Calculated properties

We ran HSE12 on the (100) CaPd₂In₇ surface [I4/mmm, tetragonal] (film thickness 6.9 Å) and found that its density of states N(E) averaged over approximately EF ± 0.2 eV is 0.464 states/eV per atom.

We ran PBEsol on PtSnSe [Pca2₁, orthorhombic] and found that its formation energy is -0.61 eV/atom.

When the La_Sr defect in Sr₂FeAuO₆ [R-3, rhombohedral] (substituted fraction x = 1/6) is calculated with PBEsol+DMFT (remark: not the ground state), the highest long-lived on-site d-electron moment in the paramagnetic (PM) phase is 4.316 Bohr magnetons and the max. d-shell μ_inst is 4.400 Bohr magnetons.

We ran PBEsol on the V_Ga[0] defect (site 2 of 5) in ordered GaAs₀.₄Sb₀.₆ [Cm, monoclinic] (30 atoms per supercell) (remark: doubtful: it relaxed to a cell whose proportions differ from the given one's by over 8%) and found that its density of states N(E) averaged over approximately EF ± 0.4 eV is 0.288 states/eV per atom.

When Zr₄Pd₄Cu₄Ga₂AlIn [I-42m, tetragonal] is calculated with r2SCAN, the formation energy is -0.57 eV/atom.

When the (110) Ir₂AuZn₃ surface [P4/mmm, tetragonal] (film thickness 6.5 Å) is calculated with r²SCAN+SOC, the workfunction is 4.99 eV.

We ran r²SCAN+rVV10 on a neutral Ge vacancy in RuNiGe4 [Fmmm] (24-atom cell, from the pure elements) and found that its ΔEf is 1.20 eV.

We ran mBEEF on Ti₂Ir₂In [P4/mbm, tetragonal] and found that its density of states N(E) averaged over approximately EF ± 0.4 eV is 0.621 states/eV per atom.